Simulation summary

Compound; Symmetry; Functional; Enthalpy of formation [eV atom⁻¹]
LaPd6Al4; P-6m2; r2SCAN; -0.89
V-W-Rh compound VWRh6; P4/mmm, no. 123; r2SCAN; -0.33
Sr-Ni-Cu compound Sr2Ni15Cu2; R-3m, no. 166; r2SCAN; 0.03
Pr3RuCl3 (praseodymium ruthenium chloride); Pnma, no. 62; r²SCAN+rVV10; -1.70
Ba4CaTe5 (barium calcium telluride); R-3m, no. 166; r²SCAN+rVV10; -2.06
Pa-Zr-Co compound PaZrCo2; Amm2, no. 38; r2SCAN; -0.26
NiPd3Se4 (nickel palladium selenide); P4_2/m, no. 84; r2SCAN; -0.37
C18H14O3; P-1, no. 2; r²SCAN+rVV10; -0.13
CaFeO6SnSr; F-43m, no. 216; r²SCAN+U; -2.29
Sc-Co-Ru-Ga compound Sc4CoRu2Ga; R-3m, no. 166; r2SCAN; -0.55
Ni4AlSi2 (nickel aluminum silicide); P2_1/m, no. 11; r2SCAN; -0.51
SrCa2F7 (strontium calcium fluoride); C2/m, no. 12; r2SCAN; -3.75
Rb2Ni3PdF12 (rubidium nickel palladium fluoride); R-3m, no. 166; r²SCAN+U; -2.28
MgCu3Si2 (magnesium copper silicide); Immm, no. 71; r2SCAN; -0.06
K4O9Si3Sr; Ama2, no. 40; r2SCAN; -2.77
Mg-Pt-Ga compound Mg2PtGa; P6_3/mmc, no. 194; r2SCAN; -0.71